Computed values

Within ωB97X-D3(BJ), the reactant complex of the gas-phase protolysis Cu(hfac)(vtms) + N2H4 → Cu(NH2NH)(vtms) + Hhfac (singlet; Hhfac: hexafluoroacetylacetone (enol), hfac: hexafluoroacetylacetonate, vtms: vinyltrimethylsilane, SiC5H12) is found to have an entropy difference ΔS vs. free reactants (298 K, 1 bar) of -168.6 J/(mol K) and a net charge of the first reactant fragment from Hirshfeld population analysis of -0.14 e.
Within ωB97X-D3(BJ), the entrance-channel complex of the gas-phase RuF5 + SiH(CH3)3 → RuHF4 + SiF(CH3)3 exchange reaction (quartet) is found to have an entropy difference ΔS vs. free reactants (298 K, 1 bar) of -156.3 J/(mol K), a bond length d_Ru–Si of the additional bond between the two reacting species of 3.10 Å, a Ru-Si Mayer bond order (extra bond between the reactants) of 0.21, a net charge of the first reactant fragment from Hirshfeld population analysis of -0.28 e and a spin density summed over the first reactant's atoms of 3.01.
the reactant complex of the gas-phase abstraction IrCl(CO)3 + SiH3 → Ir(CO)3 + SiH3Cl (doublet) was studied in ωB97X-D3(BJ), where its entropy difference ΔS vs. free reactants (298 K, 1 bar) equals -152.9 J/(mol K), its bond length d_Ir–Si of the additional bond between the two reacting species equals 2.40 Å, its Ir-Si Mayer bond order (extra bond between the reactants) equals 0.76, its net charge of the first reactant fragment from Hirshfeld population analysis equals 0.04 e and its spin density summed over the first reactant's atoms equals 0.83.
an intermediate of the gas-phase ligand exchange Ru(CH3)Cp(CO)2 + AlCl3 → Ru(CH3)Cl(CO)2 + AlCpCl2 (singlet, with both the old and the new bonds) was studied in ωB97X-D3(BJ), where its entropy difference ΔS vs. free reactants (298 K, 1 bar) equals -175.2 J/(mol K), its bond length d_Ru–Cl of the additional bond between the two reacting species equals 2.51 Å, its Ru-Cl Mayer bond order (extra bond between the reactants) equals 0.41 and its net charge of the first reactant fragment from Hirshfeld population analysis equals 0.09 e.